Simulation summary

monoclinic ZrHfO$_{4}$ (Pc, #7), La atom occupying a Zr lattice site, polar orthorhombic phase, Hf and Zr in alternate (001) planes, charge -1, atom: Hf with 7 O at 2.01 to 2.32 Å, 3.7 Å from the defect | DFT-r2SCAN | Bader charge of Hf (ground state): 2.64 e | change in the Bader charge of Hf (from the perfect crystal): -0.02 e
bare TiN(100) versus amorphous SiO2 with 4.1 OH per nm², initial uptake of (2,4-dimethylpentadienyl)(ethylcyclopentadienyl)ruthenium after the inhibitor butylphosphonic acid (100 Pa; a full layer wherever it stays), precursor at 10 Pa | transition-state theory on r²SCAN+rVV10 (no better than guessing on published processes) (remark: this method missed its lab check on sticking probabilities; first steps on ideal surfaces, not a film's selectivity; one patch of a glass that a learned potential made; the slab has a lower form; this approach missed its lab check on selectivity; uptake on SiO2 is rough; uptake on TiN(100) may be too low) | log10 of the uptake rate on TiN(100) over that on SiO2 (150 °C): -88.6 | log10 of the uptake rate on TiN(100) over that on SiO2 (250 °C): -71.1 | log10 of the uptake rate on TiN(100) over that on SiO2 (350 °C): -58.9
dissociative electron ionisation of an isolated MoClBr$_{4}$ molecule into MoBr$_{4}$⁺, atomic chlorine and 2 outgoing electrons | r²SCAN-D4//ωB97X-D3(BJ) (remark: not checked against measurements) | thermochemical threshold energy at 0 K: 10.23 eV
Al$_{0.67}$Sc$_{0.33}$N in the flat-layer P6_3/mmc-type hexagonal structure (planarity imposed), 8.33% of cation sites occupied by La, on a wurtzite-phase (0001) template at +3% epitaxial strain, single quasirandom Al$_{28}$Sc$_{16}$La$_{4}$N$_{48}$ supercell | DFT-PBEsol (remark: not checked against measurements) | lattice constant a: 3.433 Å | lattice constant c: 4.507 Å
first intermediate in the aqueous cleavage of the Si-Si bond of SiH2(OH)-SiH2OH (a cluster model of silicon) by HF, 3 further explicit waters, etchant at 1 mol/L, associative path; at this point: adduct | B3LYP-D4/C-PCM | Si-Si distance (bond to the leaving group): 2.338 Å | Si-F distance (new bond): 1.858 Å | angle between the new bond and the bond to the leaving group: 93 degrees
cubic Mo (Im$\bar{3}$m, #229), freestanding 0.46 nm thick membrane with (111) surface orientation, made, [10$\bar{1}$] transport, 5 ML slab, 300 K | DFT-r2SCAN (remark: not checked against measurements; very sensitive to the Fermi level) | ballistic conductance per width (Fermi level shifted by -0.2 eV): 3.68 G₀/nm | ballistic conductance per width (Fermi level shifted by -0.1 eV): 4.26 G₀/nm | ballistic conductance per width (Fermi level shifted by +0.1 eV): 1.02 G₀/nm | ballistic conductance per width (Fermi level shifted by +0.2 eV): 1.26 G₀/nm
hexagonal MoC (P$\bar{6}$m2, #187), H diffusing interstitially | RPBE on rescaled r²SCAN geometries (remark: not checked against measurements; one hop wasn't confirmed by a DFT saddle, so a barrier may be higher) | migration barrier for diffusion in three dimensions (without zero-point energy): 1.10 eV | migration barrier for diffusion in three dimensions (with zero-point energy from r2SCAN): 1.11 eV
monoclinic ZrO$_{2}$ (P2$_{1}$/c, #14), O–O defect pair ($\mathrm{O_{i}}$–$\mathrm{O_{i}}$), charge +1, spin 1/2, about C1 symmetry, nucleus: Zr with 8 O at 2.10 to 2.28 Å, 2.22 Å from the atom with the most spin | r²SCAN on HSE06 geometries | net spin on the atom (in its Voronoi cell): -0.011 electrons
gaseous Hf(CH2SiMe3)Cl3, name: trichloro(trimethylsilylmethyl)hafnium | ωB97X-D3(BJ) | zero-point energy: 3.841 eV
surface reaction CHC_ads → C2_ads + H_ads on NiAl(110), Al/Ni termination | harmonic transition-state theory on r²SCAN+rVV10//rev-vdW-DF2 (remark: the same calculation in rev-vdW-DF2 missed its lab check on barriers) | log10 of the forward rate constant in s⁻¹ (200 °C): 0.6 | log10 of the forward rate constant in s⁻¹ (300 °C): 2.8 | log10 of the forward rate constant in s⁻¹ (400 °C): 4.4 | log10 of the backward rate constant in s⁻¹ (300 °C, per site at unit coverages): 3.9
interstitial F in amorphous InGaZnO4 (cooled at 270 K/ps), at a site where it rests at charge -1 as a fluoride ion, with F bonded to Ga at 2.02 Å, In at 2.32 Å, Fermi level at the conduction band minimum, against ½F2 | HSE06 (relaxed in HSE06) (remark: a learned potential made the glass; not checked against measurements; one site in one model) | formation energy (charge -1): -3.04 eV
Zr(NMe2)4 adsorbed on Si(100)-(2×1), with one F on each dimer atom, coverage 0.85 per nm², reacted: split into ZrC4H12N2F2 (with F2 from the surface, unbound) and 2 × C2H6N (on Si), 2 Zr-N bonds opened | r²SCAN+rVV10 (remark: not checked against measurements; other products may be lower) | reactive adsorption energy from the gas (negative if exothermic): -2.72 eV